Simulation summary

Compound & Case & Theory & Remark & Result \\
\hline
Ge dangling bond (backed by two Si and one Ge) with N in place of the Ge near the interface of SiO2 on relaxed Si0.5Ge0.5(001) & depth in Si0.5Ge0.5 = 1.4 Å, relative to interface 1 & DFT-r2SCAN & one site in one model; one charge is only metastable; includes a wider rearrangement of the stack; the same calculation in HSE06 missed its lab check & Fermi level position above the Si0.5Ge0.5 VBM where the stable charge state changes between +2 and +1 -0.47 eV; Fermi level position above the Si0.5Ge0.5 VBM where the stable charge state changes between +2 and 0 -0.94 eV; Fermi level position above the Si0.5Ge0.5 VBM where the stable charge state changes between +1 and 0 -1.41 eV \\
P on Si's site with added H near the interface of pseudomorphic Si0.5Ge0.5 on Si(001) & 3.4 Å into the Si from interface 1 & HISS & one site in one model; a metastable level in HSE06; the passivant doesn't stay bonded at the defect; the same calculation in HSE06 missed its lab check & Fermi level position above the Si0.5Ge0.5 VBM where the stable charge state changes between +2 and +1 0.11 eV \\